copper zinc oxide (Cu$_{2}$ZnO$_{4}$) in No. 227 / r2SCAN+U / modulus of rigidity (G): 69 GPa / elastic modulus (E): 185 GPa
BaTi$_{2}$Bi$_{2}$ intermetallic in No. 139 / DFT (PBEsol) / modulus of rigidity (G): 25 GPa / elastic modulus (E): 64 GPa
potassium strontium nickel oxide (KSr$_{2}$Ni$_{2}$O$_{6}$) in No. 5 / r2SCAN+U / modulus of rigidity (G): 58 GPa / elastic modulus (E): 149 GPa
TiV2O6 in Pmn21 / r2SCAN+U / modulus of rigidity (G): 106 GPa / elastic modulus (E): 272 GPa